{"formula": "Hg3MoF6", "sg": "#12", "xc": "r2SCAN+U+rVV10", "nearest neighbours (Mo–F) [Å]": 1.86, "nearest neighbours (Hg–Hg) [Å]": 2.87}
{"formula": "Hf4Bi2AsP", "sg": "#164", "xc": "r²SCAN", "bulk modulus [GPa]": 116}
{"formula": "C3H8NaO6P", "sg": "P21/c", "xc": "r2SCAN+rVV10", "bulk over shear modulus": 1.84, "longitudinal sound speed [km/s]": 4.65, "transverse sound speed [km/s]": 2.61, "mean sound speed [km/s]": 2.90, "Debye temperature [K]": 414, "minimum lattice thermal conductivity [W/(m K)]": 1.3}
{"formula": "AgAuTe2", "sg": "#71", "xc": "r2SCAN+rVV10", "mean interband ε2 from 800 to 2500 nm": 20}